Calculations on S_P (site 1 of 3) in Ga2Al2NP3 (Pm) (dopant: S, 8.33%) with GGA-PBE yield a unit-cell edge length a of 6.415 angstrom, a b lattice parameter of 3.753 angstrom, a cell parameter along the c axis of 6.441 angstrom, a mean distance between the dopant and its 4 nearest neighbours of 2.410 angstrom and an atomic volume change ΔΩ/Ω0 of 0.039 %.